formula & space group & method & V/N [Å^3/atom] \\
\hline
ordered GaP$_{0.25}$Sb$_{0.75}$ & Amm2, no. 38 & PBEsol & 26 \\